Computed values

We ran r2SCAN on Sr<sub>2</sub>Pd<sub>4</sub>InSi<sub>3</sub> (space group P-4m2) and found that its absorption cross section per unit volume of a small sphere in water from 400 to 700 nm is 36 μm²/μm³ and its absorption cross section per unit volume of a small sphere in water from 700 to 1350 nm is 5.1 μm²/μm³.